* SrCaMgAsP [Cmc2₁, no. 36]: HISS volume per atom 25.5 Å³/atom